First-principles data

Si, substitutional S atom next to a substitutional Ga atom (S_{Si}–Ga_{Si}), charge 0, spin 1/2, about C3v symmetry, nucleus: Si with 4 Si at 2.36 Å, 5.88 Å from the atom with the most spin, mean of 3 alike by DD-PBE0 on HSE06 geometries (remark: probably depends on the cell's size; the isotropic part lacks core polarization) -> ²⁹Si a_iso -16.8 MHz, axial spin-dipolar term b of the ²⁹Si A-tensor (A∥ = a_iso + 2b) -0.28 MHz
beta-N4Si3 in P63/m, Ti-on-Si substitution next to a P-on-Si substitution (Ti_{Si}–P_{Si}), charge -2, spin 1/2, about C1 symmetry, nucleus: Si with 4 N at 1.67 to 1.77 Å, 2.96 Å from the atom with the most spin by PBEsol on HSE06 geometries (remark: the isotropic part lacks core polarization) -> ²⁹Si a_iso -23.0 MHz, axial spin-dipolar term b of the ²⁹Si A-tensor (A∥ = a_iso + 2b) -0.63 MHz
4H-CSi, N interstitial next to a Cl-on-C substitution (N_{i}–Cl_{C}), 4H polytype, charge -1, spin 1/2, on the hexagonal site of C, about Cs symmetry, nucleus: Si with 4 C at 1.84 to 1.90 Å and 1 Si at 2.51 Å, 2.51 Å from the atom with the most spin, mean of 2 alike by PBEsol on HSE06 geometries (remark: rough, as it's sensitive to the k-mesh; the isotropic part lacks core polarization) -> ²⁹Si a_iso -30.9 MHz, axial spin-dipolar term b of the ²⁹Si A-tensor (A∥ = a_iso + 2b) -1.37 MHz
monoclinic ZrO2 in P21/c, Si on Zr's site next to Sr on Zr's site, charge -1, spin 1/2, about C1 symmetry, nucleus: Si with 4 O at 1.62 to 1.69 Å, part of the defect, 3.07 Å from the atom with the most spin by r²SCAN on HSE06 geometries (remark: this charge is never the stable one; the isotropic part lacks core polarization) -> ²⁹Si a_iso 12.9 MHz, axial spin-dipolar term b of the ²⁹Si A-tensor (A∥ = a_iso + 2b) -0.43 MHz
low quartz (O2Si), Cd-on-Si substitution (Cd_{Si}), charge +1, spin 3/2, about C1 symmetry, nucleus: Si with 4 O at 1.59 to 1.66 Å, 3.78 Å from the atom with the most spin by DD-PBE0 on HSE06 geometries (remark: a lower, rearranged state exists; the isotropic part lacks core polarization) -> ²⁹Si a_iso 12.4 MHz, axial spin-dipolar term b of the ²⁹Si A-tensor (A∥ = a_iso + 2b) -0.44 MHz
hafnon (HfO4Si), Fe-on-Hf substitution (Fe_{Hf}), charge -2, spin 2, about D2d symmetry, nucleus: Si with 4 O at 1.60 to 1.64 Å, 2.99 Å from the atom with the most spin, mean of 2 alike by DD-PBE0 on HSE06 geometries (remark: the isotropic part lacks core polarization) -> ²⁹Si a_iso 0.30 MHz, axial spin-dipolar term b of the ²⁹Si A-tensor (A∥ = a_iso + 2b) -0.56 MHz
zinc-blende GeSi, Ag-on-Si substitution (Ag_{Si}), an ordered alloy, charge -2, spin 1/2, about C1 symmetry, nucleus: Si with 4 Ge at 2.39 to 2.41 Å, 2.39 Å from the atom with the most spin by r²SCAN on HSE06 geometries (remark: the isotropic part lacks core polarization) -> ²⁹Si a_iso -13.2 MHz, axial spin-dipolar term b of the ²⁹Si A-tensor (A∥ = a_iso + 2b) -2.89 MHz
sinoite (N2OSi2), Cr-on-Si substitution (Cr_{Si}), charge 0, spin 1, about C1 symmetry, nucleus: Si with 1 O at 1.62 Å and 3 N at 1.71 to 1.73 Å, 3.14 Å from the atom with the most spin by PBEsol on HSE06 geometries (remark: the isotropic part lacks core polarization) -> ²⁹Si a_iso -12.4 MHz, axial spin-dipolar term b of the ²⁹Si A-tensor (A∥ = a_iso + 2b) -0.99 MHz
zircon (O4SiZr), Y-on-Zr substitution (Y_{Zr}), charge 0, spin 1/2, about C1 symmetry, nucleus: Si with 4 O at 1.61 to 1.66 Å, 2.93 Å from the atom with the most spin by PBEsol on HSE06 geometries (remark: the defect's images may have set the spin's place; the isotropic part lacks core polarization) -> ²⁹Si a_iso 10.8 MHz, axial spin-dipolar term b of the ²⁹Si A-tensor (A∥ = a_iso + 2b) -0.44 MHz